First-principles data

cubic NbN(100)/orthorhombic NiB(010) by r²SCAN+rVV10 -> interface separation energy 2.08 J m-2, closest atomic contact across the interface 2.03 Å, CPD -1.94 eV
Ga(010) coating on Nb-terminated NbB2(0001) (aluminium diboride structure) by r²SCAN+rVV10 -> work of interfacial separation per unit area 3.70 J m-2, min(W_sep, 2γ_metal) 2.64 J m-2, θ_c 0 °, film–substrate separation 2.11 Å
Ag(111) coating on O-terminated PtCoO2(0001) (delafossite structure) by r²SCAN+rVV10 -> work of interfacial separation per unit area 2.50 J m-2, min(W_sep, 2γ_metal) 2.48 J m-2, θ_c 0 °, film–substrate separation 2.09 Å
monoclinic ZnV2O6(10-1)/monoclinic La2SiO5(010) by r²SCAN+rVV10 -> interface separation energy 0.88 J m-2, closest atomic contact across the interface 1.85 Å, interfacial dipole shift 0.60 eV